PtSnVSe6 in Cm (spins ferromagnetic) was studied in mBEEF, where its theoretical band gap equals 0.00 eV. SiF4 in I-43m was studied in HSE06+D3, where its theoretical band gap equals 10.25 eV. CdAg2GeS3Te in Cm was studied in evGW0@r2SCAN, where its theoretical band gap equals 1.18 eV. NiPd4Co3 in Pmm2 (+1% uniaxial strain along [010]) was studied in DFT-HSE06, where its theoretical band gap equals 0.00 eV. Within DFT-r2SCAN, Bi2TeO6 in Cmce (at 3 GPa) is found to have a theoretical band gap of 2.08 eV. SnHg5S3Te3 in Cm was studied in DFT-PBEsol, where its theoretical band gap equals 0.00 eV. RbYIn2Br6 in R3 (+1.6% biaxial strain in the (10-10) plane, other dimensions held) was studied in revPBE0, where its theoretical band gap equals 4.97 eV. Within GW (G0W0@r2SCAN), VTlF8 in Amm2 is found to have a theoretical band gap of 4.11 eV. Within DFT (LDA), ScGe2GaTe5 in P3m1 is found to have a theoretical band gap of 0.00 eV. Si2C3 in C2/m (+2% uniaxial strain along [100]) was studied in B1WC, where its theoretical band gap equals 2.06 eV. ZnAg2C2O6 in P-3 was studied in rev-vdW-DF2, where its theoretical band gap equals 1.53 eV. BiBaO3 in Fm-3m was studied in rSCAN, where its theoretical band gap equals 0.00 eV. Within GW (G0W0@HSE06), CO2 in P6222 is found to have a theoretical band gap of 10.24 eV. Pt5PbP in P4/mmm was studied in rVV10, where its theoretical band gap equals 0.00 eV. Within DFT-HSE06, SnAg2Se3 in Cmc21 (-4.5% biaxial strain in the (001) plane, other dimensions held) is found to have a theoretical band gap of 0.80 eV. Experimentally, unstrained SnAg2Se3 (phase not stated) has a band gap of 0.81 eV (293 K, photoelectric gap, photoconductivity). In2ZnCa2 in C2/m was studied in r2SCAN+SOC, where its theoretical band gap equals 0.00 eV. SnV2HfS8 in P2/m (on the lattice of TiV2SnS8) was studied in rVV10, where its theoretical band gap equals 0.00 eV. Al4NiCo2Ru in P4/mmm (-1.2% biaxial strain in the (100) plane) was studied in HSE03, where its theoretical band gap equals 0.00 eV. Within rMS-RPBEl, PdCaP in P63/mmc (-1% biaxial strain in the (10-10) plane) is found to have a theoretical band gap of 0.00 eV. Within DD-r2SCANH, CrLaH6 in R-3m (remark: not the ground state) is found to have a theoretical band gap of 1.93 eV. C16H6Cl2N4 in P21/c (at 6 GPa) was studied in DSH, where its theoretical band gap equals 2.52 eV. Within DFT-PBEsol, Co6FeMn in I4/mmm (remark: doubtful) is found to have a theoretical band gap of 0.00 eV. Within DD-RSH-CAM, ordered Mg0.5Hg0.25Zn0.25S in Cm (-1.5% biaxial strain in the (010) plane) is found to have a theoretical band gap of 3.07 eV. Within DFT (LDA), beta-brass (CuZn) in Pm-3m (+0.75% biaxial strain in the (111) plane) is found to have a theoretical band gap of 0.00 eV. When unstrained CuZn (Pm-3m) is measured, the band gap is 0 eV (metallic, no gap).